## CoPtNi2 (space group P4mm)
vdW-DF results
magnetic moment: 0.83 μB per atom

## bcc Co
PBE results
magnetic moment: 1.81 μB per atom
measured: saturation moment per atom = 1.41 μB (bcc)